First-principles data

formula  symmetry  system  theory  remark  electron effective mass m* [mₑ]  observed
Ba3SrW2O6F8  P1  -  r2SCAN meta-GGA  doubtful  1.98  -
Ag2MgSiTeSe3  Cm  -  r2SCAN meta-GGA  -  0.16  -
wurtzite boron phosphide  -  [1-100]–[11-20] shear strain: +2.25%  HSE06 hybrid DFT  doubtful  0.30  unstrained BP (zincblende, F-43m): electron mass 0.67 m_e (300 K)
Ga2AlB2N5  R3m  -  r2SCAN meta-GGA  -  0.42  -
SbGaCl6  R-3  -  LMBJ  -  0.81  -
C14H4Se12  P-1  same cell size and shape as C14H4S12  rVV10  -  1.80  -
beryllium telluride (BeTe)  F-43m  -2.4% axial strain in the [110] direction  HSE06 hybrid DFT  -  0.34  -
K2MoOCl5  I4mm  -3% uniaxial strain along [100], other dimensions held  r2SCAN meta-GGA  doubtful  1.80  -